First-principles data

DFT (r2SCAN) run on monoclinic HfO2(010) sandwiched between W(110) electrodes with 5.6 additional O atoms/nm², Hf atom (bonded to 6 O at 1.98 to 2.38 Å; 3.5 Å from the defect's centre; 3.0 Å into the monoclinic HfO2(010) from the electrode's outer plane) at Cl on O's site (2.1 Å into the monoclinic HfO2(010) from the electrode's outer plane) in a stack (remark: one small model of the interface; includes a wider rearrangement of the stack; atoms move off their sites) finished: ground-state Bader charge of Hf = 2.65 e, on-site electron population difference, core-hole state minus ground state, in bands within ~1 eV of EF = 0.64
DFT (r2SCAN) run on HfZrO4 (Pc), C on O's site next to C on O's site, polar orthorhombic phase, Hf and Zr in alternate (001) planes, charge +2, on the O site with 2 Hf at 2.04 to 2.13 Å and 1 Zr at 2.17 Å and the O site with 2 Hf at 2.04 to 2.14 Å and 1 Zr at 2.17 Å, atom: Hf with 5 O at 1.96 to 2.16 Å and 2 C at 2.29 to 2.31 Å, 2.3 Å from the defect (remark: leaves out electrons in basins with no nucleus) finished: ground-state Bader charge of Hf = 2.54 e, shift in the QTAIM atomic charge of Hf from its value in the defect-free crystal = -0.12 e
r2SCAN on r2SCAN+rVV10 geometries run on clean monoclinic HfO2(-111) slab, surface Hf atom (bonded to 6 O, and to 2 C of the adsorbate; 1.1 Å below the adsorbate-free surface's top heavy atom) beside intact adsorbed C2H4, adsorbed at an areal density of 0.76/nm² finished: ground-state Bader charge of Hf = 2.62 e, Bader atomic charge q(Hf) in the core-hole final state, hole charge counted = 2.73 e
DFT (r2SCAN) run on monoclinic IGZO (P2/m), Hf_In–Vac_Zn pair, Ga and Zn ordered in rows, charge -1, on the In site with 6 O at 2.17 to 2.23 Å, atom: Hf with 7 O at 1.99 to 2.43 Å, part of the defect finished: ground-state Bader charge of Hf = 2.63 e
DFT (r2SCAN) run on m-phase HfO2(010) film between TiN(001) contacts with 3.7 added oxygen atoms per square nanometer, Hf atom (bonded to 6 O at 1.98 to 2.29 Å; bonded to the added O; 3.0 Å into the monoclinic HfO2(010) from the electrode's outer plane) at interstitial O (2.0 Å into the monoclinic HfO2(010) from the electrode's outer plane) in a stack (remark: one small model of the interface; includes a wider rearrangement of the stack) finished: ground-state Bader charge of Hf = 2.69 e, on-site electron population difference, core-hole state minus ground state, in bands within ~1 eV of EF = 0.32
r2SCAN+rVV10 run on one hafnium atom on an unsupported 1T-phase PtS2 monolayer with one sulfur vacancy on the upper side, adsorption site on approach from below finished: atoms-in-molecules (AIM) charge on Hf = 1.66 e, Hirshfeld spin moment of Hf = 0.54 μB, total spin moment of the cell = 2 μB, shortest Hf-S distance = 2.34 angstrom, shortest Hf-Pt distance = 3.04 angstrom
r2SCAN on r2SCAN+rVV10 geometries run on bare hexagonal La2O3(0001), Hf atom (in Cl3Hf; bonded to 3 Cl, and to 2 O of the surface) of the adsorbed product of the step HfCl4 → HfCl3* + Cl*, coverage 0.83 per nm² (remark: the product may have lower forms; a little less sure, as it converged slowly) finished: Bader atomic charge q(Hf) in the core-hole final state, hole charge counted = 2.47 e, Bader electron gain ΔN of the adsorbate in response to core ionization (overestimates the transferred charge) = 0.49
DFT (r2SCAN) run on Hf atom inserted into amorphous Ta36Si14N50, largest interstitial voids as initial sites, relaxed, arithmetic mean over sites (remark: a learned potential made the glass) finished: Bader charge of Hf at the saddle point of the lowest-barrier hop = 2.04 e, V_Bader(Hf) at the lowest-barrier saddle point = 12.9 Å3, atomic magnetic moment of Hf at the saddle of the minimum-barrier hop = 0.0 μB, closest-atom distance from Hf at the transition state of the lowest-barrier diffusion hop = 2.04 angstrom
r2SCAN+rVV10 run on one Hf atom on free-standing monolayer h-BN with a single N vacancy, where it lands from above finished: atoms-in-molecules (AIM) charge on Hf = 0.91 e, Hirshfeld spin moment of Hf = 0.64 μB, total spin moment of the cell = 1 μB, shortest Hf-B distance = 2.26 angstrom
r2SCAN on r2SCAN+rVV10 geometries run on Si(110), with one H on each top Si atom, Hf atom (in Cl3Hf; bonded to 3 Cl, and to Si of the surface) of the adsorbed product of the step Si-H* + HfCl4 → Si-HfCl3* + HCl, coverage 0.80 per nm² (remark: the product may have lower forms; less sure, as electrons probably drifted into a level that the hole pulls down) finished: Bader atomic charge q(Hf) in the core-hole final state, hole charge counted = 1.85 e, Bader electron gain ΔN of the adsorbate in response to core ionization (overestimates the transferred charge) = 0.74
DFT (r2SCAN) run on TiAl3 (I4/mmm), Hf migration by the vacancy mechanism, on Al's site, paired with a vacancy of Al finished: hafnium Bader net charge in the minimum-energy state = 0.67 e, magnetic moment of Hf in the lowest-energy state = 0.03 μB, defect-induced volume change upon relaxation, lowest-energy state = 3.4 Å3, nearest hafnium-titanium separation in the lowest-energy state = 2.82 angstrom, nearest hafnium-aluminum separation in the lowest-energy state = 2.82 angstrom
DFT (r2SCAN) run on zircon-type hafnium silicate, Vac_O defect, charge +2, atom: Hf with 7 O at 1.99 to 2.27 Å, 2.3 Å from the defect finished: ground-state Bader charge of Hf = 2.70 e, shift in the QTAIM atomic charge of Hf from its value in the defect-free crystal = -0.04 e
r2SCAN on r2SCAN+rVV10 geometries run on bare C54-TiSi2(001), Hf atom (bonded to 3 N and 2 C, and to 2 Si of the surface) of intact adsorbed HfCp(NMe2)3, coverage 0.64 per nm² (remark: the thin slab distorts; the surface is metastable, as it has a lower form; partly dissociated, with a bond stretched by over 18%) finished: ground-state Bader charge of Hf = 2.15 e, Bader atomic charge q(Hf) in the core-hole final state, hole charge counted = 1.81 e, Bader electron gain ΔN of the adsorbate in response to core ionization (overestimates the transferred charge) = 1.10
r2SCAN on r2SCAN+rVV10 geometries run on bare Mo(110), Hf atom (in Cl3Hf; bonded to 3 Cl, and to 4 Mo of the surface) of the adsorbed product of the step HfCl4 → HfCl3* + Cl*, coverage 0.89 per nm² (remark: the product may have lower forms) finished: ground-state Bader charge of Hf = 1.76 e, Bader atomic charge q(Hf) in the core-hole final state, hole charge counted = 1.30 e, Bader electron gain ΔN of the adsorbate in response to core ionization (overestimates the transferred charge) = 1.30
DFT (r2SCAN) run on monoclinic HfO2(001) between Ti3AlC(001) electrodes, Hf atom (bonded to 4 O at 1.98 to 2.29 Å, 1 Al at 2.91 Å and 1 Ti at 3.27 Å; 2.6 Å into the monoclinic HfO2(001) from the electrode's outer plane) in a stack (remark: one small model of the interface; the stack's own moments are left out) finished: ground-state Bader charge of Hf = 2.02 e, on-site electron population difference, core-hole state minus ground state, in bands within ~1 eV of EF = 0.94
DFT (r2SCAN) run on pair of Ru(0001) electrodes separated by amorphous HfO2, Hf atom (bonded to 6 O at 2.01 to 2.23 Å; 3.1 Å into the amorphous HfO2 from the electrode's outer plane) in a stack (remark: one small model of the interface; the stack has a lower, rebuilt form) finished: ground-state Bader charge of Hf = 2.70 e, on-site electron population difference, core-hole state minus ground state, in bands within ~1 eV of EF = 0.20